* amorphous InGaZnO4, In atom (neighbours O at 2.03, 2.10, 2.15, 2.40 and 2.53 Å; H at 1.92 Å; nearest metal Zn at 3.00 Å; 1.92 Å from the defect) at interstitial H (charge -1; as H on metal; nearest metals In at 1.9 Å, In at 2.0 Å, Zn at 3.3 Å, Zn at 3.3 Å and Ga at 3.3 Å): HSE06 on r²SCAN geometries (remark: such values missed their lab check, which had only other elements; a learned potential made the glass; usually not the lowest form at this charge) nuclear quadrupole interaction constant C_Q(¹¹⁵In) -278 MHz, η_Q 0.34